First-principles data

Compound  Case  Method  Remark  Elastic momentum-transfer cross section Qm at 100 eV [Å²]  Elastic momentum-transfer cross section Qm at 300 eV [Å²]  Elastic momentum-transfer cross section Qm at 1000 eV [Å²]  Elastic momentum-transfer cross section Qm at 3000 eV [Å²]
two-atom system of uncharged Ta and Pb in free space  vs. Ecm, classical scattering on the repulsive part of V(r), lowest state found  scalar-relativistic Hartree-Fock  not checked against measurements  6.08  3.92  2.29  1.33